Simulation summary

r2SCAN+rVV10 with PBEsol's Born charges and ε∞ gives the RP-type layered perovskite Ba2ZrO4 (single-domain I4/mmm phase at 0 K, (001) thin film with -2% in-plane biaxial strain, axes as in the undistorted RP cell, a ≤ b, strain held fixed) (remark: not checked against measurements) a large-signal out-of-plane permittivity over ±1 MV/cm of 22.5, a through-thickness polarization induced by a 1 MV/cm field of 1.90 μC/cm2 and a volumetric energy storage density (ESD) at 1 MV/cm applied across the film thickness of 0.96 J/cm³.
DFT (r2SCAN) predicts that the I3 (T2) stacking fault on (0001) in Ge in P63/mmc has a dilatation normal to the fault plane of -0.052 angstrom.
optB88-vdW//r2SCAN+rVV10 gives tetrakis(dimethylamido)hafnium adsorbed on a full inhibitor layer of pivalic acid (bound by tBuCOOH → C5H9O2* + ½ H2; 3.8 per nm²), less one molecule per cell, on bare Ru(0001) (1.57 nm² cell) (remark: not checked against measurements) a molecular adsorption energy (negative if bound) of -1.27 eV.
PBEsol ΔSCF on r2SCAN geometries gives Al on Sn's site next to Sb on Sn's site in rutile SnO2 in P42/mnm (charge 0, atom: Sb with 6 O at 1.99 to 2.03 Å, part of the defect) (remark: such values missed their lab check, which had only other elements) a Sb 3d core-level binding energy shift relative to substitutional Sb on the Sn site in charge state +1 of -0.41 eV.
r2SCAN+rVV10 predicts that AlMe2(OiPr) adsorbed on bare Co(0001) (coverage 0.68 per nm², reacted: split into AlC4H10O (on Co) and CH3 (on Co), 1 Al-C bond opened) (remark: this method missed its lab check; counts from the monomer, though the vapour can be largely dimers; other products may be lower) has a ΔE_ads, reactive, from the gas phase (exothermic < 0) of -2.37 eV.
HSE06 ΔSCF on r2SCAN+rVV10 geometries gives a surface Ga atom (bonded to 4 O, and to Cl of the adsorbate; 1.0 Å below the adsorbate-free surface's top heavy atom) beside the adsorbed product of the step O-H* + HfCl4 → O-HfCl3* + HCl on amorphous InGaZnO4 with 6.9 OH per nm² (coverage 0.86 per nm²) (remark: its lab check passed, but had no case like this; one small patch, and a learned potential made the glass; the surface is metastable, as it has a lower form; its calibration, in a metal, may not carry over; the product may have lower forms) a Ga 2p3/2 core-electron binding energy (CEBE) from the adsorbate-free substrate's vacuum level on a scale anchored to one measured line of 1122.75 eV.
RPBE gives the Σ9 (221)[1-10] symmetric tilt grain boundary in bcc Ta (remark: the same calculation in r2SCAN missed its lab check; may depend on the cell's size) a σ_GB (grain boundary energy) of 1.226 J/m^2.
DFT (r2SCAN) predicts that Y3NiAl3Ge2 in P-62m (r2SCAN structure) has a ρλ along the a axis at constant λ of 19.1 ×10⁻¹⁶ Ω m², a resistivity–mean free path product for transport along c, constant-λ approximation of 30.7 ×10⁻¹⁶ Ω m² and a product of bulk resistivity and electron mean free path ρ_0λ (constant λ, conductivity averaged over directions) of 21.9 ×10⁻¹⁶ Ω m².
r2SCAN+rVV10 gives the band of the up-and-down vibration of H bonded to three Mo (mixed with the in-plane vibration of H bonded to three Mo; one mode per cell) at the reacting site after the step EtSH → SEt* + H* (EtSH dissociates at a bond to H) on clean (110) surface of molybdenum (supercell cross-section 1.1 nm²) (remark: not checked against measurements; the product may have lower forms) an IR intensity per cell with the field normal to the surface of 0.1 km/mol.
optB88-vdW//rev-vdW-DF2 gives PtCl2(CO) adsorbed on Si-terminated PtSi(011) (axes b < a < c) (remark: the same calculation in rev-vdW-DF2 missed its lab check) a formation energy w.r.t. Pt(s) + CH4(g) + H2O(g) + HCl(g) + H2(g) of -0.19 eV.
rev-vdW-DF2 gives θ-CuAl2(001) slab with Al termination and an AlCl adsorbate layer (cell cross-section 1.46 nm^2) (remark: not checked against measurements; at best metastable in rev-vdW-DF2) a ΔE_ads per adsorbate (mean, 10.9 nm^-2, negative = exothermic) of -1.58 eV.
DFT-PBEsol gives the band of the rock of CH3 bonded to Ga (3 modes per cell) at the reacting site after the step O-H* + GaMe3 → O-GaMe2* + CH4 on Q³ α-cristobalite SiO2(101) surface (4.9 SiOH nm⁻²) (supercell cross-section 1.6 nm²) (remark: such values missed their lab check in r2SCAN+rVV10; the product may have lower forms) an intensity-weighted ⟨ν̃_harm⟩ of 728 cm-1.
r2SCAN+rVV10//rev-vdW-DF2 predicts that the reaction ScCp3(g) + 3 Al(CH3CH(CH2)CH3)3(g) → Al3Sc(s) + 3 CpH(g) + 3 CH3CH(CH3)CH3(g) + 6 CH3C(CH2)CH3(g) (remark: this method missed its lab check, putting depositions too far uphill) has an E_elec(products) − E_elec(reactants) of 4.03 eV, a reaction free energy at 200 °C with each gas at 1 bar of -2.37 eV, a reaction free energy at 300 °C with each gas at 1 bar of -3.61 eV and a reaction free energy at 400 °C with each gas at 1 bar of -4.82 eV.
r2SCAN+rVV10 gives antipolar o-Hf0.5Zr0.5O2 (Pbca) with 6.25% Al cation substitution compensated by 1.56% vacancies on the O sublattice (epitaxially strained to the (001) plane of the polar phase at +3% biaxial strain, in its own lowest-energy orientation, single Hf15Zr15Al2O63 SQS) (remark: not checked against measurements) a total energy referenced to the monoclinic film of 89.6 meV per formula unit.
r2SCAN + Boltzmann transport with a constant mean free path gives YB4 in P4/mbm, #127 (r²SCAN geometry) (remark: this method missed its lab check; the bands' parts of the mean Hall coefficient nearly cancel, so unequal scattering could change even its sign; so anisotropic that a polycrystal's value can lie far from the mean) a low-field Hall coefficient R_0 for H ∥ a at T = 295 K of -1.05 ×10⁻¹⁰ m³/C, a 295 K low-field ordinary Hall coefficient (B along c, electrons negative, holes positive) of -16.5 ×10⁻¹⁰ m³/C and an orientationally averaged weak-field ordinary Hall coefficient at 295 K of -6.19 ×10⁻¹⁰ m³/C.
hybrid DFT (HSE06) gives tetragonal (P42/nmc) ZrO2 with La on 6.25% of the cation sites and Ta on 6.25% of the cation sites (stress-free, one quasi-random Zr28La2Ta2O64 cell) (remark: not checked against measurements) an average high-frequency dielectric constant ε_∞ of 4.69.